Calculated properties

Crystal; Space group; Case; Functional; Result; experiment
defect chalcopyrite Al2CdTe4; -; -; HSE; "calculated largest spacing between adjacent energy levels near the Fermi level 2.418 eV; calculated HOMO-LUMO energy gap ΔE_HL 2.418 eV"; -
Cd2SSe; Pmn2_1, No. 31; -; GGA-PBE; ΔE_f -0.62 eV atom⁻¹; -
GaIn3N4; P3m1, No. 156; neutral antisite indium on the gallium sublattice, cell size N_atoms = 32; GGA-PBEsol; "avg. 1NN radial relaxation around the defect (+ outward, − inward) 0.136 Å; maximum change in position of a host atom 0.152 Å"; -
AlGaNP; P3m1, No. 156; neutral missing gallium atom (next to 1 N and 3 P), -1% biaxial strain in the (0001) plane of the ordered structure, 32-atom supercell, referenced to the pure elements; SevenNet-0+D3(BJ) (machine-learned potential); defect formation enthalpy ΔH_f 0.03 eV; -
Cd3Hg3Se2Te4; P1; neutral Se vacancy (site 1 of 2), 24-atom cell; HSE; "calculated largest spacing between adjacent energy levels near the Fermi level 1.071 eV; calculated HOMO-LUMO energy gap ΔE_HL 1.071 eV"; -
LaYO3; C2/m; (001) surface, 5.7 Å film; r²SCAN; γ_surf 0.80 J m-2; -
RuRh3; Pm-3m; -; GGA-PBEsol; "speed of sound (shear waves, polycrystal) 3.874 km s⁻¹; θ_D from the mean sound velocity 538.2 K"; Rh0.75Ru0.25 (alloy, Fm-3m): Debye temperature 396.9 K (calorimetric, from 1.4 to 4.2 K data, low-temperature specific heat)
Al5N6Sc; P31m, No. 157; -; GGA-PBE; θ_D from the mean sound velocity 812.7 K; -